First-principles data

[DFT-HSE06] O4 Sn1 Zr1 (Cmmm): energy of formation = -2.61 eV per atom
[r²SCANh] Ga2 Se2 Te1 (I4₁md): energy of formation = -0.66 eV per atom
[r²SCAN+rVV10] Bi1 Rh1 Te1 (Pca2₁): energy of formation = -0.43 eV per atom
[DFT-r2SCAN] Bi1 In1 O4 (Cmmm): energy of formation = -1.29 eV per atom
[DFT-r2SCAN] Hf1 Li2 O6 W1 (R3): energy of formation = -2.79 eV per atom
[r²SCAN+rVV10] Ga4Te3 (Pnnm): energy of formation = -0.27 eV per atom
[DFT-r2SCAN] Heusler Ni₂ZrIn (Fm3̄m): energy of formation = -0.44 eV per atom
[DFT-r2SCAN] O1 Sc3 Zn1 (Pm3̄m): energy of formation = -1.52 eV per atom
[r²SCAN+rVV10] Ga4 Pr2 Tb3 (P2₁/c): energy of formation = -0.68 eV per atom
[DFT-r2SCAN] Si1 Ta2 (I4/mcm): energy of formation = -0.61 eV per atom [measured: formation enthalpy -125.6 kJ/mol (298 K)]
[r²SCAN+rVV10] MgCd2ZnTe4 (I-4): energy of formation = -0.64 eV per atom
[DFT-r2SCAN] PrPdSn (Pnma): energy of formation = -0.96 eV per atom
[r²SCAN+rVV10] K3 Sb1 Se3 (P2₁3): energy of formation = -1.13 eV per atom
[DFT-r2SCAN] Ca2RuGe2 (C2/m): energy of formation = -0.63 eV per atom
[DFT-r2SCAN] As1 Si1 Ta1 (P4/nmm): energy of formation = -0.55 eV per atom
[optB86b-vdW] Sn3S2Br2 (C2/m): energy of formation = -0.62 eV per atom
[r²SCAN+U] Ca3 O6 W1 (R3̄): energy of formation = -3.06 eV per atom [measured: Ca3 O6 W1 (P21/c): formation enthalpy -2930.5 kJ/mol (298 K)]
[PBE0] Sr2HfO4 (P42/ncm): energy of formation = -3.27 eV per atom
[DFT-r2SCAN] Ir3 Ni1 Si2 (P4̄m2): energy of formation = -0.54 eV per atom
[optB86b-vdW] Pd3 S4 (R3̄m): energy of formation = -0.23 eV per atom
[optB86b-vdW] Li3Al2 (R-3m): energy of formation = -0.20 eV per atom
[DFT-r2SCAN] N1 O1 Zr3 (C2/m): energy of formation = -1.87 eV per atom
[DFT-r2SCAN] C2 N3 Sc8 (C2/m): energy of formation = -1.26 eV per atom
[DFT-r2SCAN] Hf2Al (I4/mcm): energy of formation = -0.31 eV per atom
[r²SCAN+rVV10] chalcopyrite CdSiAs₂: energy of formation = -0.19 eV per atom [measured: formation enthalpy -74.5 kJ/mol, or -0.193 eV/atom]
[HSE06+D3] La1 N1 O2 Ti1 (I2₁2₁2₁): energy of formation = -2.95 eV per atom
[r²SCAN+rVV10] Al2CS (P-3m1): energy of formation = -0.73 eV per atom
[r²SCAN+U] La2FeCrO6 (P21/c): energy of formation = -3.01 eV per atom
[DFT-r2SCAN] ordered GaAs₀.₈₇₅P₀.₁₂₅ (F4̄3m): energy of formation = -0.46 eV per atom
[r²SCANh] monoclinic Bi₄Ti₃O₁₂: energy of formation = -2.29 eV per atom
[r²SCAN+rVV10] Ga1 Te2 Y1 (P2₁/m): energy of formation = -1.10 eV per atom
[r²SCAN+rVV10] C3 Hf2 Ti2 (C2/m): energy of formation = -0.99 eV per atom